Computed values

CdTe (F-43m) with Sb on 1.56% of the Te sites (2.3×10²⁰ cm⁻³), periodic array of neutral dopants, at the undoped r2SCAN+rVV10 lattice, no spin-orbit coupling by LAK on r²SCAN geometries (remark: not checked against measurements; its carriers are neither clearly free nor bound; the valence band edge is ill-defined) => centroid of the Sb p resonance in the valence band relative to E_VBM -0.15 eV, bottom of the Sb p level in the valence band (above the valence band edge) -0.21 eV, top of the Sb p level in the valence band above the valence band edge -0.07 eV, Sb p level filling (valence band) 100 %, share on Sb of the Sb p level in the valence band 29 %